{"compound": "AlBN2", "system": "sheet", "method": "DFT-PBE", "mean nearest-neighbour (NN) spacing [angstrom]": 1.540, "out-of-plane distance between the outermost atoms [angstrom]": 0.000, "average bond length from B to its 3 closest atoms [angstrom]": 1.513, "average bond length from Al to its 3 closest atoms [angstrom]": 1.769}
{"compound": "NbP(110) surface", "space_group": "I41md, tetragonal", "system": "4.7 Å thick", "method": "PET-OMAD-S+D3(BJ) (machine-learned potential)", "surface formation energy [J m⁻²]": 3.1}
{"compound": "W2Mo2S3Se5", "space_group": "P3m1, trigonal", "method": "GFN1-xTB (tight binding)", "remark": "doubtful: it relaxed to a cell whose proportions differ from the given one's by over 8%", "computed largest energy gap near the Fermi level [eV]": 0.794, "computed energy separation between the highest filled and lowest empty states [eV]": 0.794}
{"compound": "ZnCdO2(110) surface", "space_group": "P4/mmm, tetragonal", "system": "4.5 Å thick", "method": "DFT-r2SCAN", "mean nearest-neighbour (NN) spacing [angstrom]": 2.135, "slab thickness between the outermost nuclei [angstrom]": 2.445, "shortest nearest-neighbor distance [angstrom]": 2.006}
{"compound": "L10 NiCu(110) surface", "space_group": "P4/mmm, tetragonal", "system": "14.0 Å thick", "method": "DFT (LDA)", "computed E_gap [eV]": 0.0}
{"compound": "GaAl2PAs2", "space_group": "P3m1", "method": "DFT-PBEsol", "computed largest energy gap near the Fermi level [eV]": 1.213, "computed energy separation between the highest filled and lowest empty states [eV]": 1.213}
{"compound": "Ba2ZrTiO6", "space_group": "P4/mmm, tetragonal", "method": "DFT-PBEsol", "mass per unit volume [g cm⁻³]": 6.251, "mean nearest-neighbour (NN) spacing [angstrom]": 2.173, "average bond length from Ti to its 6 closest atoms [angstrom]": 1.994, "average bond length from Zr to its 6 closest atoms [angstrom]": 2.081}
{"compound": "NbTaV2Se8", "space_group": "P-1", "method": "DFT-HSE06", "computed E_gap [eV]": 0.0}